First-principles data

At the r2SCAN on rescaled PBEsol geometries level, (0001) cleavage with Al replacing Co atoms at the fracture plane in cobalt metal (Co) in P6_3/mmc, No. 194 (Al areal density 4.78 nm⁻², i.e. 1 per 4 in-plane primitive cells, uncharged cell, interlayer spacing 1.98 Å at the cut) (remark: the same calculation in PBEsol missed its lab check) shows a segregation energy per Al atom from the bulk to the relaxed fracture surface (negative for an embrittler) of -0.60 eV and a relative change in relaxed cleavage energy compared with the pristine crystal of -10.3 %.

According to RPBE on rescaled r2SCAN geometries, (111) cleavage with Al replacing Rh atoms at the fracture plane in metallic rhodium (Rh) in Fm-3m, No. 225 (Al areal density 4.0 nm⁻², i.e. 1 per 4 in-plane primitive cells, uncharged cell, interlayer spacing 2.19 Å at the cut) (remark: the same calculation in r2SCAN missed its lab check) has a segregation energy per Al atom from the bulk to the relaxed fracture surface (negative for an embrittler) of -0.02 eV and a relative change in relaxed cleavage energy compared with the pristine crystal of -0.3 %.